Simulation summary

CoGe2La2Mn (P-4m2, #115)
functional: PBE
remark: doubtful
net spin moment: 0.23 μB/atom

BiSbSe2Te, atomically thin sheet, two layers, parallel, Se over Se
functional: PBEsol+D3
computed Eg^dir: 0.865 eV

GeHfO8SiSn (Cmm2, #35), 1 + 1 superlattice
functional: PBEsol
ΔEf: -2.39 eV/atom

BrClCuLi (Pm, #6), 1 + 1 superlattice
functional: PBEsol
calculated density: 3.669 g/cm3
average nearest-neighbour interatomic distance: 2.342 Å
a: 6.363 Å
unit-cell parameter b: 3.913 Å
lattice constant c: 6.754 Å
conventional unit-cell parameter β: 90.23 deg

InGaSeTe, sheet
functional: LDA
remark: doubtful: it includes the strain energy of another functional's geometry
ΔEf: -0.29 eV/atom

SnPb3Se4 (R3m)
functional: LDA
remark: doubtful: it includes the strain energy of another functional's geometry
ΔEf: -0.55 eV/atom

AsBiLi2Mg2 (Pmm2, #25), 3 + 3 superlattice
functional: PET-OMat-S (machine-learned potential)
mean atomic volume: 20.4 Å3/atom

MnFePtNi (R3m)
functional: LDA (VWN)
remark: not the ground state
electron spin polarization in an energy window around EF: -9.05 %
maximum spin magnetic moment on a single atom: 2.777 μB